Calculated properties

r2SCAN predicts that GaAl3As3Sb (P3m1) (remark: without LO-TO splitting) has a top zone-centre optical mode of 377 cm^-1.
SevenNet-0 (machine-learned potential) predicts that HgZn4Te5 (I-4m2) (at 2 GPa) has an atomic volume of 29.5 Å^3/atom.
r2SCAN+rVV10 predicts that 2H-VSe2 (P63/mmc, #194) (remark: without LO-TO splitting) has a top zone-centre optical mode of 357 cm^-1.
PBEsol gives ordered Cs0.25Rb0.25Li0.5Cl (Amm2, #38) an elastic-constant Debye temperature TD of 200.3 K.